First-principles data

ThRuSi3 (space group I4mm) | MS1 (remark: doubtful: it includes the strain energy of another functional's geometry) | formation energy per atom -0.59 eV atom⁻¹
Hf4SSeTe6 (space group Pm) | HSE06+D3(BJ) | formation energy per atom -0.99 eV atom⁻¹